First-principles data

[r²SCAN+rVV10] HfSe2Cl12 (Fdd2): formation energy = -1.08 eV/atom
[DFT (r2SCAN)] Mg23Y6Ge (Fm-3m): elastic constant C11 = 60.9 GPa, elastic constant C12 = 35.9 GPa, elastic constant C44 = 37.8 GPa
[DFT (r2SCAN)] Sn4Cu3MgSr2 (P-4m2): reflectivity (450 nm) = 43 %, reflectivity (550 nm) = 36 %, reflectivity (633 nm) = 46 %, reflectivity (650 nm) = 49 %
[r²SCAN+rVV10] MgHF3 (P21/m): hole density-of-states effective mass = 8.8 m_0, effective valence band density of states (300 K) = 6.5e+20 cm⁻³, energy separation between the two highest valence bands = 0.35 eV
[hybrid DFT (HSE06)] Y2CuGeBi (P63/mmc): calculated band gap including spin-orbit coupling = 0.00 eV
[DFT (r2SCAN)] Ta2Y2GeSi (P4mm): number of electrons in occupied 4p states per Ge atom = 3.2, centre of gravity of the occupied Ge 4p states with respect to the Fermi energy = -2.71 eV, number of electrons in occupied 3p states per Si atom = 3.1, centre of gravity of the occupied Si 3p states with respect to the Fermi energy = -2.70 eV
[DFT (r2SCAN)] AlAg5Pd6 (Cmmm): shortest Pd–Al bond length = 2.58 Å, shortest Pd–Ag bond length = 2.66 Å
[r²SCAN+rVV10] CdBiSe2Br (C2/m): shortest Cd–Se bond length = 2.70 Å, shortest Bi–Se bond length = 2.74 Å, shortest Cd–Br bond length = 2.83 Å